First-principles data

near-interface carbon interstitial in SiO2/4H-SiC(1-100), 1.0 Å past interface 1 into the amorphous SiO2, for q = +2 bound to 1 C + 1 O, for q = -2 bound to 1 O | TASK (remark: one site in one model; one charge is only metastable; includes a wider rearrangement of the stack; its rebonding leaves an atom further out short of a bond; the same calculation in HSE06 missed its lab check) | (+2/+1) charge transition level above the VBM of 4H-SiC: -0.74 eV | (-1/-2) charge transition level above the VBM of 4H-SiC: 3.02 eV